WC run on BaF8PbSn2 (Imm2, orthorhombic) (remark: doubtful: it includes the strain energy of another functional's geometry) finished: alloy formation enthalpy from the Amm2 parent compounds BaSnF4 and PbSnF4 = 1.920 meV atom⁻¹
hybrid DFT (HSE06) run on KBe4Sb3 (P4/mmm) finished: frequency of the lowest Γ-point optical mode (negative values denote imaginary frequencies) = -102.7 cm^-1
r²SCAN+rVV10 run on MoN3Ti2Zr6 (C2/m, monoclinic), uniaxially strained by -3% along [010] finished: volume per atom = 16.5 Å³ per atom
DFT (PBEsol) run on O8V2Zn3 (P-1, triclinic) finished: ΔH_f = -1.95 eV per atom